Calculated properties

| Crystal | Space group | Case | Functional | Result |
|---|---|---|---|---|
| Hf$_{3}$Ge | P1, triclinic | neutral native hafnium interstitial, 32-site supercell | GGA-PBEsol | DOS near E$_{F}$ (about ±0.4 eV) 0.780 states/eV per atom |
| GaCuPdCa(11$\bar{2}$0) surface | R3m, rhombohedral | thickness t = 17.1 Å | r2SCAN+SOC | DOS near E$_{F}$ (about ±0.2 eV) 0.462 states/eV per atom |